formula; space group; system; theory; remark; result
baddeleyite-type HfO2; -; O self-interstitial, charge -1, spin 1/2, about C1 symmetry, nucleus: O with 3 Hf at 2.05 to 2.10 Å, 4.44 Å from the atom with the most spin; HSE06 hybrid DFT; this charge is never the stable one; "isotropic ¹⁷O hyperfine coupling a -4.91 MHz; axial ¹⁷O hyperfine coupling b (A∥ = a + 2b) -2.92 MHz; quadrupole coupling eQVzz/h of ¹⁷O -0.86 MHz; field-gradient asymmetry η 0.84; net spin on the atom (in its Voronoi cell) 0.016 electrons; net s spin on the atom (in its PAW sphere) 0.001 electrons"
CpH adsorbed on Al-terminated γ-TiAl(110); -; -; detailed balance with unit sticking on optB88-vdW//rev-vdW-DF2; the same calculation in rev-vdW-DF2 missed its lab check on binding energies; "log10 of the desorption rate constant in s⁻¹ (200 °C) 10.2; log10 of the desorption rate constant in s⁻¹ (300 °C) 11.3; log10 of the desorption rate constant in s⁻¹ (400 °C) 12.0"
GaInO4Zn; P2/m; vacancy on the Zn sublattice, ordered-cation model, N↑ − N↓ equivalent to 1 μB at q = -1 and 0 μB at q = -2; DD-r²SCAN; "one charge is never the lowest (negative U); such values missed their lab check"; "relaxation energy (charge -1, from the geometry of charge -2) 1.05 eV; Huang Rhys factor (charge -1, from the geometry of charge -2) 30; effective phonon energy (charge -1, along the -1/-2 configuration coordinate) 30 meV; relaxation energy (charge -2, from the geometry of charge -1) 1.23 eV; Huang Rhys factor (charge -2, from the geometry of charge -1) 32; effective phonon energy (charge -2, along the -1/-2 configuration coordinate) 34 meV"
α-cristobalite SiO2(101) with 4.9 single silanols per nm²; -; "band of the O-H stretch of weakly hydrogen-bonded OH bonded to Si (the lower in wavenumber of 2 such; one mode per cell) at the reacting site after the step Hf-O-H* + HfCl4 → Hf-O-HfCl3* + HCl (earlier: HfCl4 binds at O-H and loses Cl as HCl, then H2O replaces the grafted group's Cl with OH, releasing HCl (three times)), 1.6 nm² cell"; DFT (PBEsol); "such values missed their lab check in r2SCAN+rVV10; the product may have lower forms"; harmonic wavenumber 3403 cm-1
pristine NiSi(010) in the Pnma setting with b as the smallest lattice parameter; -; F atom (bonded to C) of intact adsorbed CF, coverage = 0.89/nm2; r²SCAN on r²SCAN+rVV10 geometries; "the thin slab distorts; the surface is metastable, as it has a lower form; a bond of the surface opens"; "Bader charge of F (ground state) -0.65 e; Bader charge of F (with the core hole, counting its charge) 0.01 e; adsorbate's gain of Bader electrons with the core hole (which overstates the charge transfer) 0.70"
the reaction MoCl4* → MoCl3* + Cl* on Mo(110) precovered with 8.0 Cl per nm²; -; 1.12 nm² cell; harmonic transition-state theory on r²SCAN+rVV10//rev-vdW-DF2; "the same calculation in rev-vdW-DF2 missed its lab check on clean surfaces' barriers; the layer rearranges into a higher form than its reference, and a lower one may exist; an adsorbed state may be short-lived; the barrier may be far too high, as the path may not begin at the reactant's lowest pose; may be too fast, as any rise to the separated fragments isn't counted"; "log10 of the forward rate constant in s⁻¹ (200 °C) 9.2; log10 of the forward rate constant in s⁻¹ (300 °C) 9.9; log10 of the forward rate constant in s⁻¹ (400 °C) 10.3"
amorphous Si3N4 with 4.3 NH2 and 4.3 NH per nm², carrying the product of Mo(C6H6)2 → Mo(C6H6)* + C6H6; -; reaction Mo(C6H6)* + H2 → MoH(C6H6)* + H* (with that H on an atom that held the fragment, with further changes of bonds), 1.16 nm² of surface per supercell; r²SCAN+rVV10; "its edge-sharing tetrahedra may be unusually reactive; one patch of a glass that a learned potential made; other bonds change too; the precursor's own reaction is doubtful; the slab has a lower form"; "length of the new H-N bond in the product 1.03 Å; length of the new Mo-H bond in the product 1.73 Å"
Ga2O3 (amorphous); -; "Ga atom (neighbours O at 1.85, 1.85 and 1.89 Å; nearest metal Ga at 2.82 Å; 1.41 Å from the defect) with the most spin in its sphere at an O vacancy holding one H (charge 0; as H on metal; the missing O was bonded to 3 Ga; nearest metals Ga at 1.4 Å, Ga at 1.8 Å, Ga at 2.6 Å, Ga at 3.4 Å and Ga at 3.5 Å)"; r2SCAN meta-GGA; "not checked against measurements; a learned potential made the glass; this method's Ga and In couplings were 30 to 70% too small in two measured radicals; the isotropic part lacks core polarization; this form is never the stable one in HSE06"; "isotropic ⁶⁹Ga hyperfine coupling 2158 MHz; principal ⁶⁹Ga hyperfine value (smallest in size) 2087 MHz; principal ⁶⁹Ga hyperfine value (middle in size) 2093 MHz; principal ⁶⁹Ga hyperfine value (largest in size) 2295 MHz"